Simulation summary

F (space group R-3m, rhombohedral), at a pressure of 4 GPa by HSE06+D3 (remark: doubtful: two programs disagree under rVV10) -> calculated minimum direct band gap 5.565 eV, orientationally averaged effective hole mass (harmonic average) 3.360 m_0
As2 Ge1 Ti4 Zr2 (space group Amm2, orthorhombic), under biaxial strain of +2% in the (001) plane by r²SCAN -> E_strained − E_unstrained 9.373 meV per atom, direction-averaged in-plane stress σip (positive for tension) 4.204 GPa
Mo1 S4 Te2 W2 (space group Cm, monoclinic), -1% uniaxial strain parallel to [010] by r2SCAN+D3(BJ) -> cell parameter a 17.04 Å, lattice constant b 3.256 Å, cell parameter along the c axis 6.825 Å, density ρ 7.713 g/cc, ⟨dNN⟩ 2.471 Å, minimum first-shell distance around Te 2.703 Å
Mo4 Nb1 W2 (space group C2/m, monoclinic), at a pressure of 16 GPa by SOGGA -> cell volume per atom 14.8 Å³/atom
C2CuN2Se2 (space group C2/m) by rVV10 -> magnetization M 0.00 μ_B/atom
Al2 Ru1 (space group I4/mmm, tetragonal), +1% uniaxial strain parallel to [110] by r²SCAN -> average strain perpendicular to the loading direction -0.217 %
Cr1 N5 V1 W3 (space group R3m, rhombohedral), at a pressure of 4.5 GPa by HSE12s (remark: not the ground state) -> magnetization M 0.47 μ_B/atom
Co1 Ni1 Si2 V2 (space group P-4m2, tetragonal), under biaxial strain of -1% in the (001) plane by mBEEF -> mean density of states in a window of roughly ±0.2 eV centred on EF 0.551 states/eV per atom, largest local magnetic moment (spin contribution) 0.619 μB
Al2 Ba1 S4 (space group I422, tetragonal) by vdW-DF2 -> compression modulus 33 GPa
NbAg5 (space group P4/mmm), on the lattice of ZrAg5 by r²SCAN -> reflectivity at 589 nm 67.36 %, RI at 589 nm 1.784, extinction coefficient κ (λ = 589 nm) 3.757, RI at 193 nm 1.135, extinction coefficient κ (λ = 193 nm) 1.486
Ge2 V1 (space group P6222, hexagonal) by HSE12 -> mean density of states in a window of roughly ±0.2 eV centred on EF 0.376 states/eV per atom
Cr1 P1 V1 (space group P-62m, hexagonal) by HSE (remark: doubtful: it includes the strain energy of another functional's geometry) -> ΔEf -0.44 eV per atom